First-principles data

- amorphous HfO2 with 6.7 OH per nm², then with OH replaced by F at 3.3 per nm², recoil ejection of F from the surface, F atom 1.93 Å below the topmost atom, with 2 F-Hf bonds to the surface, recoil along the outward surface normal, 1.19 nm² cell, 0 K: r²SCAN molecular dynamics (remark: not checked against measurements; the fragment may still share charge with the slab where its flight was stopped; a learned potential made the glass) outward E_kin of F after escape (estimate for 9.932 eV recoil) 0.44 eV